the reaction MoO2(acac)* → MoO(acac)* + O* on Mo(110), acac: acetylacetonate; r²SCAN+rVV10//rev-vdW-DF2 (remark: this method puts whole depositions too far uphill); reaction energy at infinite separation of the adsorbed species -0.95 eV
Al(N(CH3)2)3(ad) + CoCl2(ad) → Al(N(CH3)2)3Cl(ad) + CoCl(ad) on CoAl(110) (Al/Co-terminated); rev-vdW-DF2 (remark: this method puts whole depositions too far uphill; the program warned about an electronic state); reaction energy at infinite separation of the adsorbed species 0.03 eV
vitreous Na2Si2O5, reaction Na-O + H2O → Na-OH + H-O of one molecule with one Na-O bond, mean over 3 typical bonds; rev-vdW-DF2 on r²SCAN+rVV10 geometries (remark: the same calculation in r2SCAN+rVV10 missed its lab check on reaction energies; a learned potential made the glass; the search is unsure in glasses with a metal; many such bonds gave no path; at some sites the attacked bond doesn't fully break); energy change on reaction, starting from the free gas and the gas-free glass (negative when favoured) 0.50 eV
amorphous Al2O3 with 7.2 OH per nm², reaction O-H* + CoCp(CO)2 → O-Co(CO)2* + CpH (CoCp(CO)2 = dicarbonyl(cyclopentadienyl)cobalt), 1.11 nm² cell; ωB97M-V//r²SCAN+rVV10 (remark: not checked against measurements; one patch of a glass that a learned potential made; the slab has a lower form); reaction energy with the products still adsorbed, referenced to the separated reactants -0.13 eV; overall energy change of reaction from isolated reactants to isolated products 0.16 eV; energy of desorption of the volatile product 0.30 eV
otherwise hydrogen-terminated Ge(110) surface, reaction Cl* + H* → HCl(g) (recombinative desorption) at two bonded surface atoms (Ge-Cl and Ge-H), 1.36 nm² cell; rev-vdW-DF2//r²SCAN+rVV10 (remark: not checked against measurements); energy of reaction to the separated products 1.72 eV; reaction energy with products still adsorbed 1.51 eV; energy required to desorb the gaseous product 0.21 eV
the reaction Mo(NH)Br* → MoBr* + NH* on Mo/N-terminated β-Mo2N(001); rev-vdW-DF2 (remark: this method puts whole depositions too far uphill); reaction energy at infinite separation of the adsorbed species 0.52 eV
otherwise chlorine-covered silicon (001)-(2×1) surface, reaction Cl* + H* → HCl(g) (recombinative desorption) at the two atoms of one dimer (Si-Cl and Ge-H), 2.36 nm² cell; ωB97M-V//r²SCAN+rVV10 (remark: not checked against measurements); energy of reaction to the separated products 2.74 eV; reaction energy with products still adsorbed 2.09 eV; energy required to desorb the gaseous product 0.65 eV
splitting of surface-bound NH into adsorbed hydrogen and nitrogen atoms on Ni/Si-terminated NiSi(111); rev-vdW-DF2 (remark: not checked against measurements); reaction energy at infinite separation of the adsorbed species 0.17 eV
Al(CH3CH(CH2)CH3)Cl* → Al(CH3CH(CH2)CH3)* + Cl* on the Al/Sc-terminated Al3Sc(111) surface; r²SCAN+rVV10//rev-vdW-DF2 (remark: this method puts whole depositions too far uphill); reaction energy at infinite separation of the adsorbed species 0.01 eV
COH(ads) → CO(ads) + H(ads) on RhAl(110) with mixed Al/Rh termination; RPBE//rev-vdW-DF2 (remark: not checked against measurements); reaction energy at infinite separation of the adsorbed species -1.59 eV
(110)-oriented silicon terminated with one hydrogen per topmost surface atom, reaction Si-H* + AsH3 → Si-AsH2* + H2, 1.25 nm² cell; HSE06-D3(BJ)//r²SCAN+rVV10 (remark: not checked against measurements); reaction energy with the products still adsorbed, referenced to the separated reactants -0.55 eV; overall energy change of reaction from isolated reactants to isolated products -0.49 eV; energy of desorption of the volatile product 0.06 eV
a-Si3N4 with an areal density of 4.3 per nm² for NH2 and 4.3 per nm² for NH, reaction [C2H3O2]* + Ru(tmm)(CO)3 → [C2H3O2]Ru(tmm)(CO)2* + CO (Ru(tmm)(CO)3 = tricarbonyl(trimethylenemethane)ruthenium) at a full inhibitor layer of acetic acid (bound by AcOH + NH2* → C2H3O2* + NH3; 4.3 per nm²), 1.16 nm² cell; r²SCAN+rVV10 (remark: not checked against measurements; its edge-sharing tetrahedra may be unusually reactive; one patch of a glass that a learned potential made; the slab has a lower form); reaction energy with the products still adsorbed, referenced to the separated reactants 0.87 eV; overall energy change of reaction from isolated reactants to isolated products 0.99 eV
decomposition of adsorbed C5H5 to adsorbed cyclo[CCHCHCHCH] and adsorbed H over N/Ti-terminated TiN(100); optB88-vdW//rev-vdW-DF2 (remark: not checked against measurements); reaction energy at infinite separation of the adsorbed species 1.56 eV
reaction TiH(N(CH3)2)2Cl* + H* → Ti(N(CH3)2)2Cl* + H2* on Al-terminated γ-TiAl(110); rev-vdW-DF2 (remark: this method puts whole depositions too far uphill); reaction energy at infinite separation of the adsorbed species 1.00 eV
amorphous SiO2 with 4.1×10¹⁴ OH/cm², reaction PH3 → PH2* + H* (with the H going to the surface's O, opening one of the surface's Si-O bonds), 1.45 nm² cell; HSE06-D3(BJ)//r²SCAN+rVV10 (remark: not checked against measurements; one patch of a glass that a learned potential made; the slab has a lower form); reaction energy with the products still adsorbed, referenced to the separated reactants 0.59 eV
the reaction Ru(CH3C(CH)CHC(CH2)CH3)(EtCp)* → Ru(EtCp)* + CH3C(CH)CHC(CH2)CH3* on Ru(0001); optB88-vdW//rev-vdW-DF2 (remark: this method puts whole depositions too far uphill); reaction energy at infinite separation of the adsorbed species -0.29 eV
the reaction SiCl2OC(CH3)(CHC(CH3)(O))* → acac* + SiCl2* on Ru/Si-terminated CsCl-type RuSi(110), acac: acetylacetonate; rev-vdW-DF2 (remark: not checked against measurements); reaction energy at infinite separation of the adsorbed species 0.64 eV
RuO(OH)* → RuO* + OH* on Al-terminated RuAl(100); r²SCAN+rVV10//rev-vdW-DF2 (remark: this method puts whole depositions too far uphill); reaction energy at infinite separation of the adsorbed species 0.35 eV
cyclo[CH(SiI)CHCHCHCH](ads) → C5H5(ads) + SiI(ads) over Si-terminated Mo3Si (110); rev-vdW-DF2 (remark: not checked against measurements); reaction energy at infinite separation of the adsorbed species 0.10 eV
bare W(110), reaction MoCp2H2 → MoH(C5H5)2* + H* (MoCp2H2 = bis(cyclopentadienyl)dihydridomolybdenum) at a full inhibitor layer of acetylacetone (enol) (bound by Hacac → C5H7O2* + ½ H2; 2.7 per nm²), 1.48 nm² cell; optB88-vdW//r²SCAN+rVV10 (remark: not checked against measurements; other bonds change too; the inhibitors move aside, over an unknown barrier); reaction energy with the products still adsorbed, referenced to the separated reactants 2.18 eV
scission of surface-bound Al(CH3)I into surface-bound AlI and CH3 on the Al termination of θ-CuAl2(001); r²SCAN+rVV10//rev-vdW-DF2 (remark: this method puts whole depositions too far uphill); reaction energy at infinite separation of the adsorbed species 0.33 eV
SiHF* → SiH* + F* on the Si-terminated C54-TiSi2(111) surface; r²SCAN+rVV10//rev-vdW-DF2 (remark: not checked against measurements); reaction energy at infinite separation of the adsorbed species 0.40 eV
amorphous TiO2 with 4.1×10¹⁴ OH/cm², reaction O-[C5H13O2Si]* + HfCl4 → O-HfCl3* + [C5H13O2Si]Cl* at a full inhibitor layer of trimethoxy(propyl)silane (bound by Si(nPr)(OMe)3 + H* → SiC5H13O2* + CH4O; 2.0 per nm²), less one molecule per cell,, 1.46 nm² cell; HSE06-D3(BJ)//r²SCAN+rVV10 (remark: not checked against measurements; one patch of a glass that a learned potential made; other bonds change too); reaction energy with the products still adsorbed, referenced to the separated reactants -0.87 eV
surface step CH2CCHCH* + O* → CHCHCCH* + OH* on the (111) face of rhodium; rev-vdW-DF2 (remark: not checked against measurements); reaction energy at infinite separation of the adsorbed species 0.23 eV
hydroxylated monoclinic HfO2(-111), with 2.3 terminal OH and 2.3 bridging OH per nm², reaction O-H* + AlCl3 → O-AlCl2* + HCl (first ligand exchange), 1.31 nm² cell; rev-vdW-DF2//r²SCAN+rVV10 (remark: not checked against measurements); reaction energy from separated reactants to separated products at the most favorable site found -1.96 eV
clean (10-10) facet of GaN, etch step *GaCl + HCl(g) → *GaCl-Cl + H (on 1 N) (HCl splitting its H-Cl bond; once the site has reacted with 1 HCl), 0.99 nm² cell; HSE06-D3(BJ)//r²SCAN+rVV10 (remark: not checked against measurements; other bonds change too); energy of the product state with respect to the non-interacting reactants -2.66 eV
wurtzite ZnO(0001) with a bridging hydroxyl coverage of 5.6 OH/nm², reaction O-ZnEt* + OH → O-Zn(OH)* + Et (ligand's substitution by a radical; following O-H* + ZnEt2 → O-ZnEt* + C2H6; the grafted Zn is bonded to one O and one OH of the surface), 1.08 nm² cell; r²SCAN+rVV10 (remark: not checked against measurements; the polar slab has an unscreened field); reaction energy after desorption of the gaseous product, relative to the separated reactants -1.75 eV
the reaction Ni(CH2CHCH)* → Ni* + CH2CHCH* on Ni-terminated δ-Ni2Si(100) (axes b < a < c); rev-vdW-DF2 (remark: this method puts whole depositions too far uphill); reaction energy at infinite separation of the adsorbed species 0.13 eV
surface step CHCHCHCHC* + O* → CCHCHCHC* + OH* on the (0001) face of cobalt; r²SCAN+rVV10//rev-vdW-DF2 (remark: not checked against measurements); reaction energy at infinite separation of the adsorbed species -0.18 eV
the reaction NbCp(CO)3* → NbCp(CO)2* + CO* on Si-terminated NbSi2(10-12); optB88-vdW//rev-vdW-DF2 (remark: this method puts whole depositions too far uphill; the surface itself rearranges); reaction energy at infinite separation of the adsorbed species -0.55 eV
Ti(C2H4)(CH3)Cl2* → Ti(CH3)Cl2* + C2H4* on Al-terminated Al3Ti(110); RPBE//rev-vdW-DF2 (remark: this method puts whole depositions too far uphill); reaction energy at infinite separation of the adsorbed species 0.39 eV
the reaction cyclo[C(CH2CH3)(O)CHCCHCH]* → CH3CH2C(O)CHCCHCH* on Ir(211); optB88-vdW//rev-vdW-DF2 (remark: not checked against measurements); reaction energy at infinite separation of the adsorbed species -0.91 eV